Calculated properties

Within r2SCAN+rVV10, WCl5 on the bare p(2×2)-reconstructed Si(100) surface with buckled dimers (non-dissociative adsorption, θ = 0.85 nm⁻²) (remark: at best metastable, as a reacted form is lower in r2SCAN+rVV10) is found to have a shortest Cl-Si bond length between adsorbate and surface of 2.23 Å and a largest change in tungsten-chlorine bond length on adsorption of 0.244 Å.